DFT results

cubic magnesium oxide (space group #225), complex of interstitial H and a Ga-for-Mg substitution (H_i–Ga_Mg), charge -1, spin 1/2, about C3v symmetry, nucleus: Ga with 1 H at 1.61 Å, part of the defect and with the most spin | PBEsol on HSE06 geometries (remark: this charge is never the stable one; the isotropic part lacks core polarization) | isotropic ⁶⁹Ga hyperfine coupling a 6057 MHz | axial ⁶⁹Ga hyperfine coupling b (A∥ = a + 2b) 19.2 MHz
monoclinic zirconia, complex of a Mg-for-Zr substitution and a Ge-for-Zr substitution (Mg_Zr–Ge_Zr), charge -1, spin 1/2, about C1 symmetry, nucleus: Zr with 7 O at 2.05 to 2.31 Å, 3.64 Å from the atom with the most spin | r²SCAN on HSE06 geometries (remark: this charge is never the stable one) | quadrupole coupling eQVzz/h of ⁹¹Zr -30.2 MHz | net spin on the atom (in its Voronoi cell) 0.000 electrons
reactant complex of the gas-phase reaction Mo(MeCp)(CO)2(NO) + Si(NH2)4 → Mo(NHSi(NH2)3)(CO)2(NO) + MeCpH, singlet; second reactant: a molecular model of an amino group; surface modeled: silicon nitride; MeCpH: 1-methylcyclopentadiene | ωB97X-D3(BJ) | entropy at 298 K and 1 bar relative to the separated reactants -161.7 J/(mol K) | total Hirshfeld charge on the first reactant's atoms -0.01 e
Co(0001) with an adatom, reaction Co* + Hhfac(g) → Co(hfac)* + 0.5 H2(g) at the added Co atom (originally bonded to 3 Co), 1.31 nm² cell | rev-vdW-DF2//r²SCAN+rVV10 (remark: not checked against measurements; a state may be metastable) | reaction energy of the ligand's uptake -1.40 eV
Sb substituting for Si at the coincidence interface of Pnma NiSi(010) with two sheets of graphene, one solute atom per 1.13 nm², matched at 4:21 surface cells, rotated by 12.6°, graphene strained by 2.4% and 1% | r²SCAN+rVV10 (remark: the same calculation in r2SCAN missed its lab check; an idealized interface, with no sites tried inside the graphene) | Rice-Wang change in the work of separation per solute atom (negative if embrittling) (solute on the NiSi fracture surface) -0.15 eV | change in the work of separation per area (solute on the NiSi fracture surface) -0.02 J/m²
V_Al near the Si3N4/Al0.25Ga0.75N interface on the polar faces of Al0.25Ga0.75N, depth 3.2 Å into Al0.25Ga0.75N from interface 1 (metal-face Al0.25Ga0.75N(0001)/Si3N4 interface), bonded to 4 N | HSE06 (remark: one site in one model; the defect moves or rebonds away from this site) | net spin moment (charge state -3) 0.00 μB | shortest distance across the vacancy, N-N (charge state -3) 3.50 Å
β-silicon nitride, complex of a Ti-for-Si substitution and an Al-for-Si substitution (Ti_Si–Al_Si), charge 0, spin 1/2, about C1 symmetry, nucleus: Ti with 4 N at 1.83 to 1.89 Å, part of the defect, 4.48 Å from the atom with the most spin | HSE06 (remark: transition-metal guests' couplings missed their lab check) | principal ⁴⁷Ti hyperfine value (smallest in size) -0.01 MHz | principal ⁴⁷Ti hyperfine value (middle in size) 0.07 MHz | principal ⁴⁷Ti hyperfine value (largest in size) 0.12 MHz | core-polarization part of the isotropic ⁴⁷Ti hyperfine coupling -0.07 MHz
SiH4 adsorbed on Ru/Si-terminated CsCl-type RuSi(110) precovered with 13.4 O per nm², 0.97 nm² cell | r²SCAN+rVV10//rev-vdW-DF2 (remark: the same calculation in rev-vdW-DF2 missed its lab check on clean surfaces; the surface itself rearranges; the layer rearranges into a lower form than its reference; it may split as it lands; an adsorbed state may be short-lived; may include a further rebuilding of the surface; it binds differently on the clean surface) | change in adsorption energy from the clean surface (positive if weaker) 1.49 eV